- GdOsB2 (gadolinium osmium boride) in Pnma, no. 62: r2SCAN average Bader volume of Gd 14.7 Å3, average Bader volume of Os 18.2 Å3, average Bader volume of B 8.8 Å3
- Ni2PdGe2 in Pm: r2SCAN average Bader volume of Ni 11.6 Å3, average Bader volume of Pd 15.8 Å3, average Bader volume of Ge 14.0 Å3
- LaNi2Cu2 intermetallic in I4/mmm, no. 139: r2SCAN average Bader volume of La 20.3 Å3, average Bader volume of Ni 15.0 Å3, average Bader volume of Cu 14.5 Å3
- KLi2AcI6 (potassium lithium actinium iodide) in R3, no. 146: r2SCAN+rVV10 average Bader volume of K 22.7 Å3, average Bader volume of Li 4.3 Å3, average Bader volume of Ac 28.0 Å3, average Bader volume of I 53.9 Å3